Be₂Hg₆S₅Se₃ (P3m1)
functional: PBEsol
formation enthalpy: -0.3 eV atom⁻¹

ScCuP₂Se₆ (P-31c)
functional: PBEsol
computed minimum direct energy gap: 0.876 eV

Na₂TlSbO₄ (I-42m)
functional: PBEsol
electron effective mass m*: 0.89 m_0

Sr₅N₂Se₂ (C2/m)
functional: PBEsol
lowest ω_opt(Γ) (< 0 if imaginary): 54.67 cm^-1

KAg₂TlSe₂ (P-3m1)
functional: PBEsol
formation enthalpy: -0.4 eV atom⁻¹

Ba2HfGeO6 (P4/mmm)
functional: SevenNet-l3i5 (machine-learned potential)
lowest ω_opt(Γ) (< 0 if imaginary): -183.8 cm^-1

BaAgCuPb2 (P4/nmm)
functional: PBEsol
lowest ω_opt(Γ) (< 0 if imaginary): 10.82 cm^-1

ScAuGa (P-6m2)
functional: r2SCAN
N(E) within ~0.2 eV of EF: 0.514 states/eV per atom
average band velocity magnitude at EF: 5.217 10⁵ m/s

Y₂Sc₂O (P4/mmm), at 4 GPa
functional: r2SCAN-L
N(E) within ~0.2 eV of EF: 1.060 states/eV per atom

PuAl2 (Fd-3m)
functional: MACE-MPA-0 (machine-learned potential)
remark: not the ground state
formation enthalpy: -0.4 eV atom⁻¹
lab value: formation enthalpy -141.9 kJ/mol

CuBeSe₂ (I-42d)
functional: PBEsol
N(E) within ~0.2 eV of EF: 0.664 states/eV per atom

Rh₃Ni₂ (R-3m)
functional: SevenNet-l3i5 (machine-learned potential)
formation enthalpy: 0.0 eV atom⁻¹

InGa₃As₃Sb (R3m)
functional: MACE-MPA-0 (machine-learned potential)
volume: 27 Å3/atom

MoPt₃ (P6₃/mmc)
functional: MEAM (force field)
arithmetic mean of the Voigt and Reuss shear moduli: 72.03 GPa
VRH-averaged elastic modulus E: 198.6 GPa
ΔE relative to Pmmn: 34.44 meV atom⁻¹
VRH Poisson's ratio: 0.379
aggregate compressional wave velocity VP: 4.396 km/s
transverse wave speed cT in a polycrystalline solid: 1.944 km/s

ZrTiSn₂Se₂ (P4mm)
functional: PET-MAD-S 1.6 (machine-learned potential)
remark: without LO-TO splitting
highest phonon wavenumber at q = 0 (without LO–TO splitting): 263 cm^-1

Sr2FeTaO6 (P4/mmm)
functional: LAK
remark: doubtful: it includes the strain energy of another functional's geometry
formation enthalpy: -3.0 eV atom⁻¹